baddeleyite-type HfO2, interstitial cobalt atom, charge +3, spin 1, about Ci symmetry, nucleus: O with 1 Co at 1.84 Å and 3 Hf at 2.19 to 2.28 Å, 1.84 Å from the atom with the most spin, mean of 2 alike by PBEsol on HSE06 geometries (remark: another electronic state than HSE06's) → isotropic ¹⁷O hyperfine constant A_iso -2.14 MHz, oxygen-17 anisotropic hyperfine constant b, defined by A∥ = a + 2b -4.14 MHz, e²qQ/h for ¹⁷O -4.56 MHz, N↑ − N↓ in the atom's Voronoi cell 0.035 electrons
gas-phase dissociative ionization e⁻ + AlMe3(OMe2) → AlMe2(OMe2)⁺ + CH3 + 2 e⁻ by CCSD(T)//ωB97X-D3(BJ) (remark: not checked against measurements) → 0 K thermochemical threshold energy 8.36 eV
Ru (0001), bare, TaCl5 adsorbed on a full inhibitor layer of aniline (bound by aniline → C6H6N* + ½ H2; 1.9 per nm²), less one molecule per cell,, 1.57 nm² cell, gas at 10 Pa by transition-state theory on optB88-vdW//r²SCAN+rVV10 (remark: not checked against measurements; with estimated vibrations) → log10 of the equilibrium fractional coverage of the molecular (non-dissociated) precursor state at 400 °C, ignoring its reactions 0.0
symmetric Σ17(530)[001] tilt boundary in face-centered cubic iridium by LAK + Landauer transport (remark: the same calculation in r2SCAN missed its lab check) → resistance–area product (RA) 0.546 fΩ m², mean reflection coefficient for electrons 52.4 %, G/A (Landauer) 0.9595 ×10¹⁵ S/m²
InGaZnO4 (P2/m), Hf on In's site next to interstitial O, Ga and Zn ordered in rows, charge +2, spin 1/2, on the In site with 6 O at a mean 2.19 Å, about Cs symmetry, nucleus: O with 1 O at 1.32 Å, 1 Ga at 2.22 Å and 1 Hf at 2.30 Å, part of the defect and with the most spin by DD-PBE0 on HSE06 geometries (remark: the sign means little, as η is near 1) → e²qQ/h for ¹⁷O 13.5 MHz
LaRhGe3 (I4mm, #107), r2SCAN structure by HSE → ballistic conductance per unit area across the (001) plane 0.379 ×10¹⁵ S/m², ballistic conductance per unit area across the (100) plane 0.366 ×10¹⁵ S/m², ballistic conductance per unit area across the (110) plane 0.363 ×10¹⁵ S/m², ballistic conductance per unit area across the (101) plane 0.378 ×10¹⁵ S/m², ballistic conductance per unit area across the (111) plane 0.370 ×10¹⁵ S/m²
the gas-phase ion-pair formation e⁻ + ZrF4(PH3) → ZrF3(PH3)⁺ + F⁻ + e⁻ by PBE0-D3(BJ)//ωB97X-D3(BJ) (remark: not checked against measurements) → 0 K thermochemical threshold energy 9.51 eV
TiSi (Pnma, #62), freestanding (010) thin film (t = 0.18 nm), 1 atomic layer by r²SCAN (remark: partly reconstructed from the ideal cut; magnetic here, unlike the bulk, perhaps spuriously; functionals differ widely on its moments) → N(EF) (with broadening, EF within the gap) 0.0863 states/(eV atom)